## 4H-silicon carbide, Ag incorporated on the Si sublattice, at a hexagonal (h) Si lattice site, total spin moment 1 μB in the -2 charge state and 0 μB in the -3 charge state, a metastable rather than ground state in the -3 charge state
HISS results
remark: this method missed its lab check
(2-/3-) charge transition level above the VBM: 2.82 eV
(2-/3-) charge transition level below the CBM: 0.86 eV

## two-atom system of uncharged Ca and Bi in free space, Φ = V/V_C, with V_C the bare-nucleus Coulomb repulsion, lowest electronic state found
scalar-relativistic r²SCAN results
remark: not checked against measurements
screening function χ at an internuclear separation of 0.7 Å: 0.0225
screening function χ at an internuclear separation of 0.8 Å: 0.0158
screening function χ at an internuclear separation of 0.9 Å: 0.0115
screening function χ at an internuclear separation of 1 Å: 0.00849

## dissociation of [Cu(H2O)4]⁺ into [Cu(OH)(H2O)], 2 H2O and H⁺ in aqueous solution
ωB97M-V/SMD//B3LYP-D4 with 12 explicit outer waters results
remark: this method missed its lab check; the method's mean absolute error on like measurements is 1.6 log units
acid ionization constant (pK_a) at 25 °C: 8.2
standard-state reaction Gibbs free energy (25 °C): 46.8 kJ mol⁻¹

## TiO2 in the rutile structure, pseudomorphic (100) film on WO2, C2 symmetry
DFT (PBEsol) results
remark: not checked against measurements
strain-induced energy change ΔE from the zero-stress state: 167.1 meV per formula unit
⟨σ_∥⟩ (tension positive): -8.6 GPa
in-plane strain imposed via the basal lattice parameter (positive = tensile): 6.46 %
in-plane strain ε_∥ applied via c (> 0 for tension): -5.80 %

## gas-phase dissociation SiH(NHMe) → SiH + NHMe
r²SCAN-D4//ωB97X-D3(BJ) results
remark: not checked against measurements
bond dissociation energy at 0 K: 4.12 eV

## beta-Si3N4 (P63/m), S on N's site, on the N site with 3 Si neighbours at a mean 1.73 Å, net spin 0 μB at charge +1 and 1 μB at charge 0
DD-r²SCAN results
remark: one charge is never the lowest (negative U); one vibration describes it poorly; such values missed their lab check
dimensionless Huang–Rhys coupling constant S for the defect relaxing in charge state +1 from its charge 0 geometry: 57
effective phonon frequency ħΩ for charge state +1 in the +1/0 configuration coordinate diagram: 47 meV
dimensionless Huang–Rhys coupling constant S for the defect relaxing in charge state 0 from its charge +1 geometry: 49
effective phonon frequency ħΩ for charge state 0 in the +1/0 configuration coordinate diagram: 37 meV
0 K emission peak width (FWHM) for capture of a VBM hole by the 0 charge state: 0.62 eV

## Ag_Ti substitutional defect in amorphous TiN, arithmetic mean over sites
r2SCAN meta-GGA results
remark: not checked against measurements; a learned potential made the glass; some hops differ from the host atom's; sites were chosen for an easy hop of the host's atom
binding energy with an adjacent titanium vacancy, positive when binding is favorable: -0.15 eV

## HfO2/SiO2 on Si(001) (model 2), O atom (bonded to 2 Si at 1.63 to 1.67 Å with an angle of 130°; 3.3 Å from the defect's centre; 1.1 Å into the amorphous SiO2 from the Si/SiO2 interface at the channel's lower face) at a Si dangling bond (backed by three Si) (charge 0; spin moment 1 μB; 0.6 Å into the Si from the Si/SiO2 interface at the channel's lower face) in a stack
PBEsol ΔSCF on HSE06 geometries results
remark: atoms' shifts narrowly missed their lab check; one small model of the interface
initial-state O 1s binding energy shift relative to the same atom in the defect-free structure: -0.01 eV
core-hole screening contribution to the O 1s shift with respect to the same atom in the absence of the defect: -0.04 eV

## zinc-blende-type ZnO alloyed with Mg at a cation fraction of 58.3%, σ = 0, single SQS configuration, Mg28Zn20O48
r²SCAN+rVV10 results
effective coordination of Zn atoms: 4.0
average bond length l_av of Zn: 1.975 Å
effective coordination of Mg atoms: 4.0
average bond length l_av of Mg: 1.963 Å
effective coordination of O atoms: 4.0
average bond length l_av of O: 1.968 Å

## NiAl (Pm-3m), (3 2 -1) surface, unreconstructed, vicinal to (110)
LDA on rescaled PBEsol geometries results
remark: not checked against measurements
surface energy σ: 2.18 J/m^2

## gas-phase reaction BCl2(O2CH) → BCl2 + O2CH
PBE0-D3(BJ) results
remark: not checked against measurements
bond dissociation energy at 298 K (as an enthalpy): 513.8 kJ mol⁻¹
entropy of reaction at 298 K and 1 bar: 168 J/(mol K)

## bare W(110) as against amorphous SiO2 with 4.1 × 10¹⁴ OH/cm², initial uptake of (cyclopentadienyl)tris(dimethylamido)hafnium after the inhibitor 1-hexyne (100 Pa; a layer with a one-molecule gap in each cell wherever it stays), at 10 Pa precursor
transition-state theory on optB88-vdW//r²SCAN+rVV10 (no better than guessing on published processes) results
remark: r2SCAN+rVV10 missed its lab check on sticking probabilities; first steps on ideal surfaces, not a film's selectivity; one patch of a glass that a learned potential made; the slab has a lower form; this approach missed its lab check on selectivity; uptake on W(110) is rough
log10 of the uptake rate ratio of W(110) to SiO2 at 150 °C: -31.7
log10 of the uptake rate ratio of W(110) to SiO2 at 250 °C: -27.7
log10 of the uptake rate ratio of W(110) to SiO2 at 350 °C: -25.0

## gadolinium and niobium co-doped tetragonal-phase HfO2 (P42/nmc), at 12.5% and 12.5% of cation sites, respectively, σ = 0, single SQS configuration, Hf24Gd4Nb4O64
HSE06 on r²SCAN+rVV10 geometries results
remark: the same calculation in r2SCAN+rVV10 missed its lab check
ΔE relative to the polar Pca2_1 phase: -8.5 meV per formula unit

## Nb5N6 (P63/mcm), structure optimized with r2SCAN
LAK results
ballistic conductance per unit area across the (0001) plane: 0.448 ×10¹⁵ S/m²
ballistic conductance per unit area across the (10-10) plane: 0.360 ×10¹⁵ S/m²
ballistic conductance per unit area across the (11-20) plane: 0.361 ×10¹⁵ S/m²
ballistic conductance per unit area across the (10-11) plane: 0.396 ×10¹⁵ S/m²

## amorphous In-Ga-Zn oxide (In:Ga:Zn = 1:1:4), O atom (bonded to 1 In, 1 Ga and 2 Zn; 3.60 Å from the defect) at interstitial H (charge +1; as a hydroxyl; nearest metals Zn at 2.5 Å, Zn at 2.5 Å, Zn at 2.6 Å, Zn at 2.7 Å and Ga at 3.2 Å)
LAK on r²SCAN geometries results
remark: such values missed their lab check; a learned potential made the glass
¹⁷O quadrupole coupling C_Q (eQV_zz/h): 3.33 MHz

## the reaction IrCl(CO)3* + Al* → Ir(CO)3* + AlCl* on Al/Ir-terminated IrAl(110)
harmonic transition-state theory on RPBE//rev-vdW-DF2 results
remark: only an estimate, as no saddle converged
log10 k_fwd (s⁻¹ per site, unit coverages) at 200 °C: 13.0
log10 k_fwd (s⁻¹ per site, unit coverages) at 300 °C: 13.1
log10 k_fwd (s⁻¹ per site, unit coverages) at 400 °C: 13.1
log10 of the reverse rate constant in s⁻¹ at 300 °C, per site at unit coverages: -7.1

## α-cristobalite SiO2(101) surface with 4.9 single silanol groups per nm², C atom (in C10H18HfNO; bonded to 3 H and N; one of 2 alike) of the adsorbed product of the step O-Hf(C5H5)(NMe2)2* + iPrOH → O-Hf(C5H5)(NMe2)(OiPr)* + HNMe2 (earlier: HfCp(NMe2)3 binds at O-H and loses NMe2 as HNMe2), coverage 0.61 × 10¹⁴ cm⁻²
HSE06 ΔSCF on r²SCAN+rVV10 geometries results
remark: not checked against measurements; the product may have lower forms
BE(C 1s) − BE(C 1s of C bound to 3 H and one N in gas-phase HfCp(NMe2)3): 0.11 eV

## Ru at the Σ5 (310)[001] symmetric tilt grain boundary in fcc Cu, substituting for Cu, 2.47 solute atoms per nm²
r²SCAN + Landauer transport results
remark: this method missed its lab check on pure metals' clean boundaries; what a magnetic solute adds depends strongly on the functional; the functionals differ on the solute's moment; may not be converged
specific resistance for spin-up electrons: 0.498 fΩ m²
spin-down resistance-area product: 1.16 fΩ m²

## chlorine-transfer step Cp2ScCl* + AlH2* → Cp2Sc* + AlH2Cl* on Al3Sc(111) with Al/Sc termination
rev-vdW-DF2 results
remark: this method puts whole depositions too far uphill
reaction energy with each species adsorbed separately: 0.32 eV

## the gas-phase reaction Ti(NMe2)3(NEt2) → Ti(NMe2)2(NEt2) + NMe2
CCSD(T)//PBE0-D3(BJ) results
remark: not checked against measurements
bond dissociation energy at 298 K (as an enthalpy): 350.7 kJ mol⁻¹

## the gas-phase reaction Al(CH3CH(CH2)CH3)2Br → Al(CH3CH(CH2)CH3)Br + CH3CH(CH2)CH3
r²SCAN-D4//PBE0-D3(BJ) results
remark: not checked against measurements
reaction enthalpy Δ_rH at T = 298 K: 296.7 kJ mol⁻¹

## a rearranged form of hydroxylated hexagonal La2O3(0001), with OH, after adsorbing 1.7 HCl per nm², 1.20 nm² cell
RPBE//r²SCAN+rVV10 results
remark: a rebuilt layer, which a real surface needn't reach
modification-induced vacuum level shift, measured against the potential deep inside the slab: 1.06 eV

## stepped Mo(321) with one top-plane Mo atom replaced by Ni
RPBE on rescaled rev-vdW-DF2 geometries results
remark: the same calculation in rev-vdW-DF2 missed its lab check on pure metals
substitution energy E_sub (Ni from FM bulk Ni, Mo to bulk Mo): -0.43 eV
E_seg (vs. equivalent site 4.0 Å deep, negative when this site is preferred): -1.23 eV

## unsupported (010) nanosheet comprising 2 cationic layers of antipolar Pbca-HfO2, Miller indices referred to a 10.0 × 5.2 × 5.0 Å cell, clean surface
r²SCAN+rVV10 results
remark: not checked against measurements; the film left that phase as it relaxed, and what it became depends on the search
surface excess energy per unit area relative to the parent crystal, averaged over both sides: 1.713 J/m^2
relative energy ΔE referenced to monoclinic P21/c bulk: 1368.5 meV per cation
unsigned vacuum potential jump ΔV_vac between opposite faces: 0.00 eV